First-principles data

Compound	Symmetry	Case	Method	Remark	Result
Si(111) with adsorbed H covering the rest of the surface	-	band of the symmetric P-H stretch of PH2 bonded to Si (one mode per cell) at the reacting site after the step PH3(g) → PH2* + H* (at two neighbouring top atoms (bare Si and bare Si)), 1.2 nm² cell	DFT (PBEsol)	the product may have lower forms	harmonic frequency ω 2290 cm⁻¹
bare Co(0001) slab	-	surface Co atom (bonded to 9 Co, and to I of the adsorbate; level with the adsorbate-free surface's top heavy atom; one of 6 alike) beside reacted SiH2I2 (split into SiH (on Co), H (on Co) and 2 × I (on Co)), coverage 1.19 per nm²	RPBE ΔSCF on r2SCAN+rVV10 geometries	its lab check passed, but had no case like this; its calibration, in a metal, may not carry over; other products may be lower; about the mean of a spin-split line	Fermi-referenced Co 2p3/2 XPS binding energy calibrated to a single measured peak 778.14 eV
fluorine-on-oxygen substitutional defect in amorphous indium-gallium-zinc oxide (In:Ga:Zn molar ratio of 2:2:1)	-	at an O site originally bonded to Ga at 1.79 Å, In at 2.10 Å, In at 2.12 Å, Fermi level at the conduction band minimum, against ½F2 and ½O2	HISS	a learned potential made the glass; not checked against measurements; one site in one model	E_form, charge state +1 -0.19 eV; E_form, charge state -1 0.45 eV
gaseous Mn(iPr-amd)	-	name: (N,N'-diisopropylacetamidinato)manganese	ωB97M-V without VV10//ωB97X-D3(BJ)	not checked against measurements	isotropic static electronic polarizability 24.9 Å³
bare In0.5Ga0.5As(110)	-	etch step HF(g) → F (on 1 In) + H (on 1 As) (HF splitting its H-F bond, starting over In and As), 1.46 nm² cell	rev-vdW-DF2//r2SCAN+rVV10	not checked against measurements; the alloy is an ordered stand-in	energy of adsorption before reaction (negative = favourable) -0.52 eV; ΔE (separated reactants → product) -0.44 eV; energy of the same dissociation (from the separated reactants to its lowest product found, which may be bonded otherwise than in the equation) -0.55 eV
surface reaction Zn(C2H5)2_ads → Zn(C2H5)_ads + C2H5_ads over Mo(110)	-	-	r2SCAN+rVV10//rev-vdW-DF2	the same calculation in rev-vdW-DF2 missed its lab check; the saddle has no imaginary mode on a rigid slab; it probably has a faster way to split	activation barrier relative to the adsorbed reactant 0.09 eV; apparent activation barrier, referenced to the gas-phase reactant -1.93 eV
hydroxylated m-ZrO2(-111) slab carrying 4.5 bridging OH per nm²	-	H2O adsorbed on a full inhibitor layer of 3-hexyne (bound by hexyne + H* → C6H11*; 3.0 per nm²), 1.33 nm² cell	transition-state theory on r2SCAN+rVV10	this method missed its lab check on layers' densities and losses	Arrhenius E_des for intact molecular desorption at 250 °C 1.15 eV; log10 of the frequency factor for molecular desorption in s⁻¹ at 250 °C 16.9; common logarithm of k_des in s⁻¹ for the molecularly adsorbed species leaving intact at 150 °C 3.1; common logarithm of k_des in s⁻¹ for the molecularly adsorbed species leaving intact at 250 °C 5.8; common logarithm of k_des in s⁻¹ for the molecularly adsorbed species leaving intact at 350 °C 7.6; common logarithm of k_des in s⁻¹ for the molecularly adsorbed species leaving intact at 450 °C 8.8
m-HfO2	-	P_O center, on the O site with 3 Hf neighbours at a mean 2.08 Å, net spin 0 μB at charge +3 and 1 μB at charge +2, in a metastable form at charge +3	hybrid DFT (HSE06)	it has rearranged away from the named sites; one charge is never the lowest (negative U); one vibration describes it poorly; such barriers missed their lab check, and real ones can be far lower	height of the crossing point above the initial-state minimum in the configuration coordinate diagram, electron capture at q = +3 0.98 eV; nonradiative electron capture barrier in the Marcus approximation, charge state +3 before capture 0.10 eV
imidazole adsorbed on W(110), with half a layer of O in threefold hollows (2×1)	-	coverage 0.88 per nm², intact	rev-vdW-DF2	at best metastable, as a reacted form is lower in r2SCAN+rVV10	minimum N-W distance between adsorbate N and surface W 2.25 Å
(211)-oriented ScAl3 surface	Pm-3m	outer planes as cut: Al2/AlSc/Al2/AlSc at depths of 0.0/0.8/1.7/2.5 Å	optB88-vdW//rev-vdW-DF2	not checked against measurements	WF 4.30 eV
α-Ga2O3	R-3c	P on O's site	DFT (r2SCAN)	-	d_min(P–O), q = +7 1.52 Å; distance of the P atom from the lattice site, charge +7 2.21 Å; d_min(P–O), q = +5 1.54 Å; distance of the P atom from the lattice site, charge +5 1.36 Å; d_min(P–O), q = +4 1.60 Å; distance of the P atom from the lattice site, charge +4 1.36 Å
BeTa2	I4/mcm	-	DFT (r2SCAN)	not checked against measurements	product of bulk resistivity and electron mean free path for current along a, with constant mean free path 13.9 ×10⁻¹⁶ Ω m²; (ρ₀λ)_c, constant mean free path 9.15 ×10⁻¹⁶ Ω m²; direction-averaged ρ₀λ product (constant mean free path approximation) 11.9 ×10⁻¹⁶ Ω m²
gas-phase dissociation GeEtCl2⁻ → GeCl2 + C2H5⁻	-	-	ωB97M-V//ωB97X-D3(BJ)	not checked against measurements	energy change on dissociation at 0 K 4.23 eV
zinc-blende AlAs	-	C_Al center, charge -1	hybrid DFT (HSE06)	from a small supercell, whose images affect the defect strongly; the force constants are rough	C–As stretching force constant for the 4 nearest As neighbors 2.9 eV/Å²
tetragonal PbTiO3(001) thin film (space group P4mm) with palladium (001) top and bottom electrodes shorted together	-	16 cation planes thick, ending in TiO2 below and PbO above, fcc Pd strained to fit the film, abrupt single-domain model	spin-polarized r2SCAN+rVV10 on geometries relaxed without spin	not checked against measurements	energy difference between polarization states (up minus down) -0.88 J/m^2
monoclinic (P21/c) HfO2 with uncompensated vacancies on 6.25% of the O sites	-	stress-free, Hf32O60 cell	DFT-LDA	not checked against measurements	shortest cell edge in the pseudocubic setting 5.033 Å; intermediate pseudocubic lattice constant 5.148 Å; max(apc, bpc, cpc) 5.168 Å
[Sn(HPO4)(OH)2]2- in aqueous media	-	trigonal pyramidal, singlet, ligand bound by 1 phosphoryl O, protonated at phosphoryl O; ligand, in any protonation state: phosphate	ωB97M-V/SMD//B3LYP-D4 with no outer waters	-	intrinsic atomic orbital (IAO) charge of the Sn atom 1.02 e; Σq_IAO over the HPO4 ligand -1.77 e; average intrinsic atomic orbital (IAO) charge per OH ligand -0.62 e; most positive IAO partial charge among the hydrogen atoms 0.378 e
borophosphosilicate glass with a 3:2:14 molar ratio of boron to phosphorus to silicon (model composition Si28B6P4O75)	-	reaction P=O + HF → P(F)-OH of one molecule with one P=O bond, at one 1.45 Å bond picked as typical, with the attacked P bonded to O at 1.45, O at 1.57, O at 1.57 and O at 1.58 Å, and the double bond's O to P at 1.45 Å, the 2nd of 2 such	r2SCAN+rVV10	this method missed its lab check on reaction energies; the glass is a bond-switching model	energy of the product minus that of the free molecule plus the empty glass -0.38 eV
interstitial oxygen in amorphous indium gallium oxide (In:Ga = 2:1)	-	at a site where it rests at charge 0 as a peroxide ion, with O bonded to In at 2.14 Å, In at 2.15 Å, and O bonded to In at 2.27 Å, In at 2.28 Å, In at 2.63 Å	DD-PBE0	a learned potential made the glass; not checked against measurements, and a related check on crystals missed; a single hole may be bound too weakly; one site in one model; includes a lasting rearrangement of the glass; a lower form of another sort isn't counted	effective U of the defect -1.50 eV
the gas-phase ion-pair formation e⁻ + O3 → O2⁺ + O⁻ + e⁻	-	parent molecule: ozone	PBE0-D3(BJ)//ωB97X-D3(BJ)	not checked against measurements	minimum energy thermochemically required for the reaction at 0 K 11.72 eV
ZB GaAs	-	O_As center, charge +1, no free-carrier scattering	r2SCAN + T-matrix and Boltzmann transport	this method missed its lab check on dopants that give free carriers; the defect's scattering is probably a little low	critical defect density nc for a 10% loss of lattice thermal conductivity (LTC) at 300 K 6.8e+18 cm⁻³; critical defect density nc for a 50% loss of lattice thermal conductivity (LTC) at 300 K 1e+20 cm⁻³
Pca2₁ Hf0.75Zr0.25O2 with 6.25% Sc on cation sites, compensated by vacancies on 1.56% of O sites	-	stress-free, one quasi-random Hf23Zr7Sc2O63 cell	DFT (r2SCAN)	-	tr(ε^S)/3 (static, relative) 22.3; static relative permittivity εr along the long axis a at constant strain 19.6; ε22^S (static) 23.8; εcc(0) at fixed strain, c being the polar axis 23.6
the reaction Mo(CO)6* → Mo(CO)5* + CO* on Si-terminated hexagonal MoSi2(10-11)	-	-	RPBE//rev-vdW-DF2	the reactant is unbound in this method, so this means little	activation barrier relative to the adsorbed reactant 1.39 eV
the reaction TiH(CH3)Cl2* → Ti(CH3)Cl2* + H* on Al-terminated γ-TiAl(110)	-	-	harmonic transition-state theory on r2SCAN+rVV10//rev-vdW-DF2	the same calculation in rev-vdW-DF2 missed its lab check on barriers; the energy of spin polarization is rev-vdW-DF2's; the slab's lower magnetic state isn't used	log10 of the reverse rate constant in s⁻¹ at 300 °C, per site at unit coverages 9.1